Calculated properties

When the aqueous cleavage of the Ga-N bond of Ga(OH)2(H2O)-NHGa(OH)2(H2O) (a cluster model of GaN) by oxalic acid (microsolvated by 3 extra waters, 1 mol/L etchant, metal binds the entering ligand first) is calculated with PBE0-D3(BJ)/SMD//B3LYP-D4 (remark: this method missed its lab check; includes the metal's uptake of water; the metal may hold too few waters; forms with a further bridge, which can be much lower, were left out), the Gibbs free energy of association of the separated reactants into the reactant complex at 25 °C is -19.8 kJ mol⁻¹, the ΔG for forming the first intermediate, with the bond unbroken and a new non-water ligand on the metal, from the separate reactants at 25 °C is -26.6 kJ mol⁻¹, the ΔG of TS2 vs. separated reactants (Ga–O formation, 25 °C) is -15.7 kJ mol⁻¹, the relative free energy of the bond-intact second intermediate bearing a new non-aqua ligand on the metal (25 °C, sum of isolated reactants set to zero) is -68.2 kJ mol⁻¹ and the Gibbs free energy of the product complex relative to the separated reactants at 25 °C is -88.9 kJ mol⁻¹.
We ran ωB97M-V/SMD//B3LYP-D4 on the aqueous cleavage of the Sb-O bond of Sb(OH)2-OSb(OH)2 (a cluster model of the native oxide of a III-V compound of Sb) by HF with H3O⁺ (3 additional explicit water molecules, 1 M preassociated etchant, associative pathway) (remark: this method missed its lab check) and found that its Gibbs free energy of association of the separated reactants into the reactant complex at 25 °C is 10.0 kJ mol⁻¹, its free energy of intermediate 1 (adduct) at 25 °C with respect to the separated reactants is -19.1 kJ mol⁻¹, its free energy of intermediate 2 (an adduct) with respect to the isolated reactants at 25 °C is -14.1 kJ mol⁻¹ and its Gibbs free energy of the product complex relative to the separated reactants at 25 °C is -18.8 kJ mol⁻¹.
When the aqueous cleavage of the Zn-O bond of Zn(OH)(H2O)2-OZn(OH)(H2O)2 (a cluster model of an oxide of In, Ga, Zn or Sn, such as IGZO or ITO) by acid hydrolysis with H3O⁺ (1 M etchant, +3 explicit H2O, hydrolytic cleavage) is calculated with PBE0-D3(BJ)/SMD//B3LYP-D4 (remark: this method missed its lab check; a structure keeps a stray imaginary mode; includes the metal's uptake of water; the metal may hold too few waters; forms with a further bridge, which can be much lower, were left out), the Gibbs free energy of association of the separated reactants into the reactant complex at 25 °C is -51.6 kJ mol⁻¹.
When the aqueous cleavage of the Si-O bond of SiF3-OSiF3 (a cluster model of SiO2) by water (3 further explicit waters, in pure water, associative path) is calculated with r2SCAN-D4/SMD//B3LYP-D4 (remark: this method missed its lab check), the Gibbs free energy of association of the separated reactants into the reactant complex at 25 °C is 12.7 kJ mol⁻¹, the Gibbs free energy of the first transition state (Si-O bond formation) relative to the separated reactants at 25 °C is 16.2 kJ mol⁻¹, the free energy of intermediate 1 (adduct) at 25 °C with respect to the separated reactants is -14.6 kJ mol⁻¹, the free energy of intermediate 2 (an adduct) with respect to the isolated reactants at 25 °C is -15.7 kJ mol⁻¹, the ΔG‡ for Si-O cleavage with H transfer via TS3 measured from the separated reactants at 25 °C is 5.8 kJ mol⁻¹ and the Gibbs free energy of the product complex relative to the separated reactants at 25 °C is -9.5 kJ mol⁻¹.
We ran DLPNO-CCSD(T)/CBS//B3LYP-D4 plus ωB97M-V/SMD solvation on the aqueous cleavage of the Si-F bond of SiH2(SiH3)-F (a cluster model of silicon after a halogen's etch) by water (3 further explicit waters, in pure water, associative path) (remark: this method missed its lab check) and found that its Gibbs free energy of association of the separated reactants into the reactant complex at 25 °C is 23.5 kJ mol⁻¹, its free energy of intermediate 1 (adduct) at 25 °C with respect to the separated reactants is 23.0 kJ mol⁻¹, its free energy of intermediate 2 (an adduct) with respect to the isolated reactants at 25 °C is 82.1 kJ mol⁻¹ and its Gibbs free energy of the product complex relative to the separated reactants at 25 °C is 36.7 kJ mol⁻¹.
We ran LC-ωPBE-D3(BJ)/SMD//B3LYP-D4 on the aqueous cleavage of the Si-O bond of Si(OH)3-OPO(OH)2 (a cluster model of phosphosilicate glass) by HF with H3O⁺ (3 further explicit waters, etchant at 1 mol/L, its parts already together, associative path) (remark: this method missed its lab check) and found that its Gibbs free energy of association of the separated reactants into the reactant complex at 25 °C is 4.0 kJ mol⁻¹, its free energy of activation from the separated reactants to the first transition state at 25 °C (Si–F bond formation with 2 hydrogen transfers) is 34.6 kJ mol⁻¹, its free energy of intermediate 1 (adduct) at 25 °C with respect to the separated reactants is -15.4 kJ mol⁻¹, its Gibbs free energy of the second transition state (H transfer) relative to the separated reactants at 25 °C is -3.3 kJ mol⁻¹, its free energy of intermediate 2 (an adduct) with respect to the isolated reactants at 25 °C is -9.3 kJ mol⁻¹ and its ΔG(TS3, Si–O cleavage) vs. separated reactants at 25 °C is 4.1 kJ mol⁻¹.
We ran ωB97M-V/SMD//B3LYP-D4 on In-N bond oxidation in an aqueous medium with H2O2 as the oxidizing agent (InN represented by an In(OH)2(H2O)-NH2 cluster) (3 extra explicit H2O, [etchant] = 1 M, multistep oxidation pathway) (remark: this method missed its lab check; includes the metal's uptake of water; the metal may hold too few waters) and found that its Gibbs free energy of association of the separated reactants into the reactant complex at 25 °C is -7.4 kJ mol⁻¹, its Gibbs free energy of the first transition state (In-O bond formation) relative to the separated reactants at 25 °C is 31.7 kJ mol⁻¹, its free energy at 25 °C of the intermediate with the bond unbroken and a new non-aqua ligand on the metal centre, relative to the isolated reactants is -7.9 kJ mol⁻¹ and its Gibbs free energy of the product complex relative to the separated reactants at 25 °C is -83.4 kJ mol⁻¹.
When the aqueous cleavage of the Ge-Si bond of GeH2(SiH3)-SiH3 (a cluster model of SiGe) by HO2⁻ (keeping its O-O bond) (3 further explicit waters, etchant at 1 mol/L, direct path with no adduct) is calculated with ωB97M-V/SMD//B3LYP-D4 (remark: this method missed its lab check), the Gibbs free energy of association of the separated reactants into the reactant complex at 25 °C is 19.2 kJ mol⁻¹, the Gibbs free energy of the intermediate (bond cleaved, new group on the central atom) relative to the separated reactants at 25 °C is 112.8 kJ mol⁻¹, the Gibbs free energy of the second transition state (H transfer) relative to the separated reactants at 25 °C is 115.8 kJ mol⁻¹ and the Gibbs free energy of the product complex relative to the separated reactants at 25 °C is 22.2 kJ mol⁻¹.
When the aqueous cleavage of the Ge-H bond of GeF3-H by HF2⁻ (3 further explicit waters, etchant at 1 mol/L, associative path) is calculated with r2SCAN-D4/SMD//B3LYP-D4 (remark: this method missed its lab check), the Gibbs free energy of association of the separated reactants into the reactant complex at 25 °C is 28.6 kJ mol⁻¹, the free energy of intermediate 1 (adduct) at 25 °C with respect to the separated reactants is -28.4 kJ mol⁻¹, the ΔG(separated reactants → TS2) for Ge–F bond formation with transfer of H at 25 °C is -18.3 kJ mol⁻¹, the free energy of intermediate 2 (an adduct) with respect to the isolated reactants at 25 °C is -33.5 kJ mol⁻¹, the Gibbs energy of the third transition state relative to the separated reactants (Ge-H breaks and H transfer, 25 °C) is 11.0 kJ/mol and the Gibbs free energy of the product complex relative to the separated reactants at 25 °C is -90.8 kJ mol⁻¹.
We ran ωB97M-V/SMD//B3LYP-D4 on Si-O bond breaking by HF in the water-solvated Si(CH3)(OH)2-OH cluster model of a low-permittivity organosilicate (associative pathway, 3 additional explicit waters, etchant concentration 1 mol/L) (remark: this method missed its lab check) and found that its Gibbs free energy of association of the separated reactants into the reactant complex at 25 °C is 18.7 kJ mol⁻¹, its first transition-state free energy with respect to infinitely separated reactants (silicon–fluorine bond formation and hydrogen transfer, 25 °C) is 73.7 kJ mol⁻¹, its free energy of intermediate 1 (adduct) at 25 °C with respect to the separated reactants is 67.6 kJ mol⁻¹, its free energy of intermediate 2 (an adduct) with respect to the isolated reactants at 25 °C is 30.6 kJ mol⁻¹, its Int3 adduct free energy vs. free reactants (25 °C) is 27.8 kJ mol⁻¹ and its Gibbs free energy of the product complex relative to the separated reactants at 25 °C is -4.9 kJ mol⁻¹.
When the aqueous cleavage of the Si-C bond of Si(OH)3-CH2SiH3 (a cluster model of SiC or SiCO) by acid hydrolysis with H3O⁺ (6 further explicit waters, etchant at 1 mol/L, direct path with no adduct) is calculated with r2SCAN-D4/SMD//B3LYP-D4 (remark: this method missed its lab check; probably too high, as the hydronium must stay beside the bond), the Gibbs free energy of association of the separated reactants into the reactant complex at 25 °C is 12.3 kJ mol⁻¹, the free energy of TS1 (H transfer) relative to isolated reactants at 25 °C is 140.1 kJ mol⁻¹, the intermediate Gibbs free energy w.r.t. reactants at infinite separation (unbroken bond, 25 °C) is 129.6 kJ mol⁻¹, the Gibbs energy of the second transition state relative to the separated reactants (Si-O forms and Si-C breaks, 25 °C) is 133.9 kJ/mol and the Gibbs free energy of the product complex relative to the separated reactants at 25 °C is -56.8 kJ mol⁻¹.
We ran DLPNO-CCSD(T)/CBS//B3LYP-D4 plus ωB97M-V/SMD solvation on the rupture of the Ge–H bond in GeH3-H on reaction with F⁻ in aqueous medium (with 3 extra water molecules treated explicitly, 1 mol L⁻¹ etchant, direct pathway involving no adduct) (remark: this method missed its lab check) and found that its Gibbs free energy of association of the separated reactants into the reactant complex at 25 °C is 30.4 kJ mol⁻¹, its ΔG_TS relative to the free reactants at 25 °C (Ge–F formed, Ge–H broken, H transferred) is 185.4 kJ mol⁻¹ and its Gibbs free energy of the product complex relative to the separated reactants at 25 °C is 48.9 kJ mol⁻¹.
When the aqueous oxidation of the Si-Si bond of SiH2-SiH2 in the ring SiH2(SiH2)3 (a cluster model of amorphous silicon) by H2O2 (3 further explicit waters, etchant at 1 mol/L, one-step oxidation) is calculated with PBE0-D3(BJ)/SMD//B3LYP-D4 (remark: this method missed its lab check), the Gibbs free energy of association of the separated reactants into the reactant complex at 25 °C is 30.3 kJ mol⁻¹, the Gibbs energy of the transition state relative to the separated reactants (2 Si-O bonds form, Si-Si breaks, O-O breaks and 3 H transfers, 25 °C) is 99.4 kJ/mol and the Gibbs free energy of the product complex relative to the separated reactants at 25 °C is -483.8 kJ mol⁻¹.
We ran LC-ωPBE-D3(BJ)/SMD//B3LYP-D4 on the breaking of the boron–oxygen bond of B(OH)F–OSi(OH)3, a molecular model of borosilicate glass, by HF together with the H3O⁺ ion in water (3 additional explicit water molecules, 1 M preassociated etchant, associative pathway) (remark: this method missed its lab check) and found that its Gibbs free energy of association of the separated reactants into the reactant complex at 25 °C is 25.3 kJ mol⁻¹, its first transition-state free energy with respect to infinitely separated reactants (boron–fluorine bond formation and hydrogen transfer, 25 °C) is 37.8 kJ mol⁻¹, its free energy of intermediate 1 (adduct) at 25 °C with respect to the separated reactants is 8.0 kJ mol⁻¹, its Gibbs free energy of the second transition state (H transfer) relative to the separated reactants at 25 °C is 14.0 kJ mol⁻¹, its free energy of intermediate 2 (an adduct) with respect to the isolated reactants at 25 °C is 9.5 kJ mol⁻¹ and its Gibbs free energy of the product complex relative to the separated reactants at 25 °C is -2.8 kJ mol⁻¹.
We ran PBE0-D3(BJ)/SMD//B3LYP-D4 on the hydrolysis of the Si–O bond of Si(OSiH3)(CH3)2-OSiH3 (a low-k organosilicate cluster model) in aqueous solution (+3 explicit H2O, pure H2O, associative) (remark: this method missed its lab check) and found that its Gibbs free energy of association of the separated reactants into the reactant complex at 25 °C is 21.8 kJ mol⁻¹, its Gibbs free energy of the first transition state (Si-O bond formation) relative to the separated reactants at 25 °C is 127.3 kJ mol⁻¹, its free energy of intermediate 1 (adduct) at 25 °C with respect to the separated reactants is 116.0 kJ mol⁻¹, its free energy of intermediate 2 (an adduct) with respect to the isolated reactants at 25 °C is 127.2 kJ mol⁻¹ and its Gibbs free energy of the product complex relative to the separated reactants at 25 °C is 29.5 kJ mol⁻¹.
We ran ωB97M-V/C-PCM//B3LYP-D4 on the aqueous cleavage of the Si-N bond of Si(NHSiH3)2F-NHSiH3 (a cluster model of silicon nitride) by HF2⁻ with NH4⁺ (3 further explicit waters, etchant at 1 mol/L, its parts already together, associative path) (remark: this method missed its lab check) and found that its Gibbs free energy of association of the separated reactants into the reactant complex at 25 °C is 33.2 kJ mol⁻¹, its Gibbs free energy of the first transition state (Si-F bond formation) relative to the separated reactants at 25 °C is 57.2 kJ mol⁻¹, its free energy of intermediate 1 (adduct) at 25 °C with respect to the separated reactants is 25.3 kJ mol⁻¹, its Gibbs free energy of TS2 (2 H transfers) relative to the separated reactants at 25 °C is 36.6 kJ mol⁻¹, its free energy of intermediate 2 (an adduct) with respect to the isolated reactants at 25 °C is 9.9 kJ mol⁻¹ and its ΔG(TS3, Si–N cleavage) vs. separated reactants at 25 °C is 25.4 kJ mol⁻¹.
When the aqueous cleavage of the Al-N bond of [Al(OH)3-NH2]⁻ (a cluster model of AlN in an alkali) by OH⁻ (3 further explicit waters, etchant at 1 mol/L, hydrolysis) is calculated with ωB97M-V/SMD//B3LYP-D4 (remark: this method missed its lab check; continuum solvation is poor at so high a charge; includes the metal's uptake of water; the metal may hold too few waters), the Gibbs free energy of association of the separated reactants into the reactant complex at 25 °C is -10.4 kJ mol⁻¹, the Gibbs energy of activation Δ‡G from separated reactants (aluminum–nitrogen bond cleavage, T = 25 °C) is -4.0 kJ mol⁻¹ and the Gibbs free energy of the product complex relative to the separated reactants at 25 °C is -28.0 kJ mol⁻¹.
When Ga-As bond oxidation in an aqueous medium with H2O2 as the oxidizing agent (GaAs represented by a Ga(OH)2(H2O)-AsH2 cluster) (1 further explicit water, etchant at 1 mol/L, multistep oxidation) is calculated with ωB97M-V/C-PCM//B3LYP-D4 (remark: this method missed its lab check; includes the metal's uptake of water; the metal may hold too few waters), the Gibbs free energy of association of the separated reactants into the reactant complex at 25 °C is 0.8 kJ mol⁻¹, the Gibbs energy of the intermediate relative to the separated reactants (with the bond whole and no new group other than water on the metal after the oxidant has split, 25 °C) is -254.9 kJ/mol and the Gibbs free energy of the product complex relative to the separated reactants at 25 °C is -302.7 kJ mol⁻¹.
When the aqueous cleavage of the Si-H bond of SiH2(GeH3)-H (a cluster model of SiGe) by HF2⁻ (3 further explicit waters, etchant at 1 mol/L, associative path) is calculated with LC-ωPBE-D3(BJ)/SMD//B3LYP-D4 (remark: this method missed its lab check), the Gibbs free energy of association of the separated reactants into the reactant complex at 25 °C is 29.9 kJ mol⁻¹, the Gibbs free energy of the first transition state (Si-F bond formation) relative to the separated reactants at 25 °C is 69.0 kJ mol⁻¹, the G_rel of the intermediate (adduct, 25 °C, separated reactants as reference) is 64.2 kJ mol⁻¹, the free energy of the second transition state (Si–H bond breaking and hydrogen transfer) with respect to the isolated reactants at 25 °C is 78.4 kJ mol⁻¹ and the Gibbs free energy of the product complex relative to the separated reactants at 25 °C is -41.5 kJ mol⁻¹.
When Si–Si bond oxidation in SiH(SiH3)F-SiH3 (Si cluster model) by aqueous HO2⁻ (3 extra explicit H2O, [etchant] = 1 M, multistep oxidation pathway) is calculated with PBE0-D3(BJ)/SMD//B3LYP-D4 (remark: this method missed its lab check), the Gibbs free energy of association of the separated reactants into the reactant complex at 25 °C is 15.6 kJ mol⁻¹, the free energy of intermediate 1 (adduct) at 25 °C with respect to the separated reactants is 17.4 kJ mol⁻¹, the Gibbs energy of the second transition state relative to the separated reactants (Si-O forms and Si-O breaks, 25 °C) is 22.1 kJ/mol, the Gibbs energy of the second intermediate relative to the separated reactants (with the bond whole, 25 °C) is 2.9 kJ/mol, the Gibbs energy of the third transition state relative to the separated reactants (Si-O forms and Si-O breaks, 25 °C) is 24.4 kJ/mol and the Int3 adduct free energy vs. free reactants (25 °C) is -28.4 kJ mol⁻¹.
When the neutral hydrolysis of the Si-O bond in the silicon oxynitride cluster model Si(NHSiH3)2(OH)-OSiH3 in water (+3 explicit H2O, pure H2O, associative) is calculated with LC-ωPBE-D3(BJ)/SMD//B3LYP-D4 (remark: this method missed its lab check), the Gibbs free energy of association of the separated reactants into the reactant complex at 25 °C is 17.0 kJ mol⁻¹, the G_rel of the intermediate (adduct, 25 °C, separated reactants as reference) is 85.0 kJ mol⁻¹ and the Gibbs free energy of the product complex relative to the separated reactants at 25 °C is 30.7 kJ mol⁻¹.
When the cleavage of the Si–O bond by HCl in water for the SiF3-OSiH3 cluster model of SiO2 (3 additional explicit water molecules, 1 M preassociated etchant, associative pathway) is calculated with PBE0-D3(BJ)/SMD//B3LYP-D4 (remark: this method missed its lab check), the Gibbs free energy of association of the separated reactants into the reactant complex at 25 °C is 24.5 kJ mol⁻¹, the Gibbs free energy of the first transition state (Si-O bond formation) relative to the separated reactants at 25 °C is 44.8 kJ mol⁻¹, the free energy of intermediate 1 (adduct) at 25 °C with respect to the separated reactants is 36.2 kJ mol⁻¹, the Gibbs free energy of the second transition state (H transfer) relative to the separated reactants at 25 °C is 63.1 kJ mol⁻¹, the free energy of intermediate 2 (an adduct) with respect to the isolated reactants at 25 °C is 41.0 kJ mol⁻¹ and the ΔG(separated reactants → TS3, 25 °C) for Si–Cl formation coupled with 2 H transfers is 76.9 kJ mol⁻¹.
When Si–O bond cleavage in Si(OSiH3)(OH)F-OSiH3 (a cluster model of SiO2) by HF together with H3O⁺ in aqueous solution (3 additional explicit water molecules, 1 M preassociated etchant, associative pathway) is calculated with DLPNO-CCSD(T)/CBS//B3LYP-D4 plus ωB97M-V/SMD solvation (remark: this method missed its lab check), the Gibbs free energy of association of the separated reactants into the reactant complex at 25 °C is 32.2 kJ mol⁻¹, the first transition-state free energy with respect to infinitely separated reactants (silicon–fluorine bond formation and hydrogen transfer, 25 °C) is 62.4 kJ mol⁻¹, the free energy of intermediate 1 (adduct) at 25 °C with respect to the separated reactants is 44.4 kJ mol⁻¹, the Gibbs free energy of the second transition state (H transfer) relative to the separated reactants at 25 °C is 47.8 kJ mol⁻¹, the free energy of intermediate 2 (an adduct) with respect to the isolated reactants at 25 °C is 34.0 kJ mol⁻¹ and the ΔG(TS3, Si–O cleavage) vs. separated reactants at 25 °C is 41.2 kJ mol⁻¹.
When the aqueous oxidation of the Si-H bond of Si(OSiH3)3-H (a cluster model of silicon's native oxide) by H2O2 with HF (microsolvated by 3 additional waters, 1 M etchant with its components preassociated, oxidation via a stepwise route) is calculated with r2SCAN-D4/SMD//B3LYP-D4 (remark: this method missed its lab check), the Gibbs free energy of association of the separated reactants into the reactant complex at 25 °C is 34.5 kJ mol⁻¹, the G_rel of the intermediate (adduct, 25 °C, separated reactants as reference) is 71.2 kJ mol⁻¹, the relative Gibbs energy of TS2 at 25 °C (forming H-O, breaking Si-H and O-O, transferring H, separated reactants = 0) is 65.5 kJ mol⁻¹ and the Gibbs free energy of the product complex relative to the separated reactants at 25 °C is -431.2 kJ mol⁻¹.
When the aqueous cleavage of the Ge-Ge bond of GeH(GeH3)(OH)-GeH3 (a cluster model of germanium) by water (3 further explicit waters, in pure water, direct path with no adduct) is calculated with ωB97M-V/C-PCM//B3LYP-D4 (remark: this method missed its lab check), the Gibbs free energy of association of the separated reactants into the reactant complex at 25 °C is 21.8 kJ mol⁻¹, the free energy of TS1 (forming Ge-O, breaking Ge-Ge) relative to isolated reactants at 25 °C is 151.2 kJ mol⁻¹, the Gibbs free energy of the intermediate (bond cleaved, new group on the central atom) relative to the separated reactants at 25 °C is 135.7 kJ mol⁻¹ and the Gibbs free energy of the product complex relative to the separated reactants at 25 °C is 14.6 kJ mol⁻¹.
We ran LC-ωPBE-D3(BJ)/SMD//B3LYP-D4 on the aqueous oxidation of the Si-Si bond of Si(OSiH3)(SiH3)(OH)-SiH3 (a cluster model of silicon with oxygen) by peracetic acid (3 extra explicit H2O, [etchant] = 1 M, multistep oxidation pathway) (remark: this method missed its lab check) and found that its Gibbs free energy of association of the separated reactants into the reactant complex at 25 °C is 20.5 kJ mol⁻¹, its free energy of activation from the separated reactants to the first transition state at 25 °C (Si–O bond formation with 3 hydrogen transfers) is 70.4 kJ mol⁻¹, its G_rel of the intermediate (adduct, 25 °C, separated reactants as reference) is 50.1 kJ mol⁻¹, its Gibbs free energy change from the free reactants to the second transition state (Si–O bond forms as the Si–Si and O–O bonds break, with 2 hydrogen transfers) at 25 °C is 96.8 kJ mol⁻¹ and its Gibbs free energy of the product complex relative to the separated reactants at 25 °C is -524.0 kJ mol⁻¹.
We ran r2SCAN-D4/SMD//B3LYP-D4 on the cleavage of the Si–O bond by aqueous OH⁻ in the Si(OH)2F-OSi(OH)3 cluster model of SiO2 (associative pathway, 3 additional explicit waters, etchant concentration 1 mol/L) (remark: this method missed its lab check) and found that its Gibbs free energy of association of the separated reactants into the reactant complex at 25 °C is -45.0 kJ mol⁻¹, its first transition-state free energy with respect to infinitely separated reactants (silicon–oxygen bond formation and hydrogen transfer, 25 °C) is -15.1 kJ mol⁻¹, its G_rel of the intermediate (adduct, 25 °C, separated reactants as reference) is -38.7 kJ mol⁻¹, its Gibbs free energy of TS2 (Si–O bond cleavage) relative to the separated reactants at 25 °C is -3.1 kJ mol⁻¹ and its Gibbs free energy of the product complex relative to the separated reactants at 25 °C is -31.1 kJ mol⁻¹.
When the aqueous reaction between HF and Si(OH)3-CH2SiH3 (a cluster analogue of SiC or SiCO) that breaks the Si–C linkage (1 M etchant, +3 explicit H2O, dissociative route) is calculated with ωB97M-V/SMD//B3LYP-D4 (remark: this method missed its lab check), the Gibbs free energy of association of the separated reactants into the reactant complex at 25 °C is 16.9 kJ mol⁻¹, the free energy of TS1 (H transfer) relative to isolated reactants at 25 °C is 156.4 kJ mol⁻¹, the Gibbs free energy of the first intermediate (bond intact) relative to the separated reactants at 25 °C is 155.0 kJ mol⁻¹, the G_rel of Int2 (bond cleaved without replacement, T = 25 °C, isolated reactants as zero) is 119.7 kJ mol⁻¹ and the Gibbs free energy of the product complex relative to the separated reactants at 25 °C is -83.0 kJ mol⁻¹.
When hydrolytic cleavage of the germanium–silicon bond of the SiGe model compound GeH2(SiH3)-SiH3 facilitated by aqueous H3PO4 (with 3 extra water molecules treated explicitly, 1 mol L⁻¹ etchant, direct pathway involving no adduct) is calculated with r2SCAN-D4/SMD//B3LYP-D4 (remark: this method missed its lab check), the Gibbs free energy of association of the separated reactants into the reactant complex at 25 °C is 31.9 kJ mol⁻¹, the G(TS) − G(separated reactants) at 25 °C for forming Ge-O, breaking Ge-Si and transferring H is 195.4 kJ mol⁻¹ and the Gibbs free energy of the product complex relative to the separated reactants at 25 °C is 36.4 kJ mol⁻¹.
We ran r2SCAN-D4/SMD//B3LYP-D4 on the aqueous cleavage of the Ge-Ge bond of GeH2(GeH3)-GeH3 (a cluster model of germanium) by water (helped by ethylenediamine) (3 further explicit waters, etchant at 1 mol/L, direct path with no adduct) (remark: this method missed its lab check) and found that its Gibbs free energy of association of the separated reactants into the reactant complex at 25 °C is 24.3 kJ mol⁻¹, its Gibbs free energy of the intermediate (bond cleaved, new group on the central atom) relative to the separated reactants at 25 °C is 101.0 kJ mol⁻¹, its Gibbs free energy of the second transition state (H transfer) relative to the separated reactants at 25 °C is 112.1 kJ mol⁻¹ and its Gibbs free energy of the product complex relative to the separated reactants at 25 °C is 42.2 kJ mol⁻¹.
When the rupture of the silicon-silicon bond of SiH2-SiH2 by the aqueous OH⁻ anion in the SiH2(SiH2)3 ring used to model amorphous silicon (with 3 extra water molecules treated explicitly, 1 mol L⁻¹ etchant, direct pathway involving no adduct) is calculated with r2SCAN-D4/SMD//B3LYP-D4 (remark: this method missed its lab check), the Gibbs free energy of association of the separated reactants into the reactant complex at 25 °C is 31.2 kJ mol⁻¹, the free energy of TS1 (forming Si-O, breaking Si-Si) relative to isolated reactants at 25 °C is 50.3 kJ mol⁻¹, the Gibbs free energy of the intermediate (bond cleaved, new group on the central atom) relative to the separated reactants at 25 °C is -21.9 kJ mol⁻¹, the Gibbs free energy of the second transition state (H transfer) relative to the separated reactants at 25 °C is -18.6 kJ mol⁻¹ and the Gibbs free energy of the product complex relative to the separated reactants at 25 °C is -117.7 kJ mol⁻¹.
When HF2⁻ attack on the germanium model cluster GeH(GeH3)2-H in water with cleavage of the Ge–H bond (with 6 extra water molecules treated explicitly, 1 mol L⁻¹ etchant, direct pathway involving no adduct) is calculated with PBE0-D3(BJ)/SMD//B3LYP-D4 (remark: this method missed its lab check), the Gibbs free energy of association of the separated reactants into the reactant complex at 25 °C is 32.7 kJ mol⁻¹, the ΔG_TS relative to the free reactants at 25 °C (Ge–F formed, Ge–H broken, H transferred) is 132.1 kJ mol⁻¹ and the Gibbs free energy of the product complex relative to the separated reactants at 25 °C is 38.2 kJ mol⁻¹.